{"formula": "monoclinic hafnia", "sg": "P2₁/c", "case": "Li-Sc pair (Liᵢ–Sc_Hf), charge +1, spin 1/2, about C1 symmetry, nucleus: Sc with 7 O at 2.04 to 2.27 Å and 1 Li at 2.43 Å, part of the defect, 2.19 Å from the atom with the most spin", "xc": "DFT-HSE06", "net spin on the atom (in its Voronoi cell) [electrons]": -0.011, "net s spin on the atom (in its PAW sphere) [electrons]": -0.001, "net p spin on the atom (in its PAW sphere) [electrons]": -0.002, "net d spin on the atom (in its PAW sphere) [electrons]": -0.012}
{"formula": "diamond-cubic Ge", "sg": "Fd-3m", "case": "Ru on Ge's site, at the measured lattice, charge -1, spin 1/2, about C3v symmetry, nucleus: Ge with 4 Ge at 2.44 to 2.45 Å, 6.1 Å from the atom with the most spin, mean of 3 alike", "xc": "DFT-HSE06", "remark": "sensitive to the k-mesh", "net spin on the atom (in its Voronoi cell) [electrons]": 0.015, "net s spin on the atom (in its PAW sphere) [electrons]": 0.006, "net p spin on the atom (in its PAW sphere) [electrons]": 0.004}
{"formula": "diamond cubic silicon", "sg": "Fd3̄m", "case": "Cr-Sn pair (Crᵢ–Sn_Si), charge +1, spin 5/2, about C2v symmetry, nucleus: Si with 4 Si at 2.33 to 2.35 Å, 4.8 Å from the atom with the most spin, mean of 2 alike", "xc": "r2SCAN on HSE06 geometries", "net spin on the atom (in its Voronoi cell) [electrons]": 0.009}
{"formula": "HfSiO4", "sg": "I41/amd", "case": "F on O's site next to a vacancy of O, charge -2, spin 1/2, about Cs symmetry, nucleus: Si with 4 O at 1.64 to 1.70 Å, 2.74 Å from the atom with the most spin", "xc": "DFT-HSE06", "net spin on the atom (in its Voronoi cell) [electrons]": -0.010, "net s spin on the atom (in its PAW sphere) [electrons]": -0.001, "net p spin on the atom (in its PAW sphere) [electrons]": -0.003, "net d spin on the atom (in its PAW sphere) [electrons]": -0.002}
{"formula": "hexagonal gallium(III) nitride", "case": "Fe-As pair (Fe_Ga–As_N), charge +1, spin 2, about C3v symmetry, nucleus: Fe with 3 N at 1.91 Å and 1 As at 2.30 Å, part of the defect and with the most spin", "xc": "PBEsol on HSE06 geometries", "remark": "may be spin-contaminated", "net spin on the atom (in its Voronoi cell) [electrons]": 3.135}
{"formula": "A-type lanthana", "case": "vacancy-F pair (v_O–F_O), charge -2, spin 3/2, on the O site with 6 La at a mean 2.73 Å and the O site with 4 La at a mean 2.39 Å, about Cs symmetry, nucleus: F with 6 La at 2.64 to 2.96 Å and 1 O at 2.97 Å, part of the defect, 2.91 Å from the atom with the most spin", "xc": "r2SCAN on HSE06 geometries", "remark": "the ground state is unsure", "net spin on the atom (in its Voronoi cell) [electrons]": 0.072}
{"formula": "HfZrO₄ (HZO)", "sg": "Pc", "case": "vacancy-La pair (v_O–La_Hf), polar orthorhombic phase, Hf and Zr in alternate (001) planes, charge +2, spin 1/2, on the O site with 2 Hf and 1 Zr at a mean 2.11 Å, about C1 symmetry, nucleus: Hf with 7 O at 2.01 to 2.24 Å, 2.2 Å from the atom with the most spin", "xc": "r2SCAN on HSE06 geometries", "remark": "the defect's images may have set the spin's place", "net spin on the atom (in its Voronoi cell) [electrons]": -0.015}
{"formula": "zircon (ZrSiO₄)", "case": "Al substitutional on Si (Al_Si), charge 0, spin 1/2, about Cs symmetry, nucleus: Si with 4 O at 1.62 to 1.63 Å, 3.3 Å from the atom with the most spin", "xc": "r2SCAN on HSE06 geometries", "remark": "a lower, rearranged state exists", "net spin on the atom (in its Voronoi cell) [electrons]": -0.001}
{"formula": "wurtzite AlN", "sg": "P63mc", "case": "Tc on Al's site, charge +2, spin 1, about C3v symmetry, nucleus: Tc with 4 N at 1.89 to 1.94 Å, part of the defect and with the most spin", "xc": "r2SCAN on HSE06 geometries", "net spin on the atom (in its Voronoi cell) [electrons]": 1.423}
{"formula": "4H-silicon carbide", "case": "vanadium substitutional on Si, 4H polytype, charge -1, spin 1, on the quasi-cubic site of Si, about C3v symmetry, nucleus: Si with 4 C at 1.84 to 1.90 Å, 3.09 Å from the atom with the most spin, mean of 6 alike", "xc": "r2SCAN on HSE06 geometries", "net spin on the atom (in its Voronoi cell) [electrons]": 0.012}
{"formula": "m-zirconium dioxide", "case": "Ta-Sc pair (Ta_Zr–Sc_Zr), charge -1, spin 1/2, about C1 symmetry, nucleus: Zr with 7 O at 2.06 to 2.26 Å, 3.47 Å from the atom with the most spin", "xc": "PBEsol on HSE06 geometries", "net spin on the atom (in its Voronoi cell) [electrons]": 0.032}
{"formula": "β-silicon nitride", "case": "Ti-Si pair (Ti_Si–Si_N), charge +3, spin 1, on the N site with 3 Si at a mean 1.74 Å, about Cs symmetry, nucleus: Si with 4 N at 1.70 to 1.76 Å, 2.8 Å from the atom with the most spin", "xc": "DFT-HSE06", "net spin on the atom (in its Voronoi cell) [electrons]": 0.009, "net d spin on the atom (in its PAW sphere) [electrons]": 0.003}
{"formula": "zincblende gallium(III) phosphide", "sg": "F4̄3m", "case": "vacancy-Si pair (v_P–Si_Ga), charge +1, spin 1/2, about Cs symmetry, nucleus: P with 4 Ga at 2.35 to 2.38 Å, 5.89 Å from the atom with the most spin, mean of 2 alike", "xc": "PBEsol on HSE06 geometries", "remark": "this charge is never the stable one", "net spin on the atom (in its Voronoi cell) [electrons]": 0.041}
{"formula": "zincblende gallium(III) arsenide", "case": "vacancy-Se pair (v_Ga–Se_As), charge 0, spin 1, about Cs symmetry, nucleus: Ga with 4 As at 2.44 to 2.47 Å, 2.44 Å from the atom with the most spin, mean of 2 alike", "xc": "DFT-HSE06", "remark": "the ground state is unsure", "net spin on the atom (in its Voronoi cell) [electrons]": 0.012, "net s spin on the atom (in its PAW sphere) [electrons]": -0.003, "net p spin on the atom (in its PAW sphere) [electrons]": 0.003, "net d spin on the atom (in its PAW sphere) [electrons]": 0.007}
{"formula": "rutile TiO2", "sg": "P42/mnm", "case": "W on Ti's site, charge 0, spin 1, about Cs symmetry, nucleus: Ti with 6 O at 1.99 to 2.06 Å, with the most spin", "xc": "PBEsol on HSE06 geometries", "net spin on the atom (in its Voronoi cell) [electrons]": 0.407}
{"formula": "rutile stannic oxide", "case": "In substitutional on Sn (In_Sn), charge +1, spin 1, about C2v symmetry, nucleus: Sn with 6 O at 2.04 to 2.07 Å, 4.76 Å from the atom with the most spin, mean of 2 alike", "xc": "PBEsol on HSE06 geometries", "remark": "not a gapped ground state in this method", "net spin on the atom (in its Voronoi cell) [electrons]": -0.001}
{"formula": "zincblende SiGe", "case": "Fe substitutional on Si (Fe_Si), an ordered alloy, charge 0, spin 2, about C3v symmetry, nucleus: Si with 4 Ge at 2.39 to 2.40 Å, 7.86 Å from the atom with the most spin, mean of 6 alike", "xc": "DFT-HSE06", "net spin on the atom (in its Voronoi cell) [electrons]": 0.008, "net s spin on the atom (in its PAW sphere) [electrons]": 0.001, "net p spin on the atom (in its PAW sphere) [electrons]": 0.003}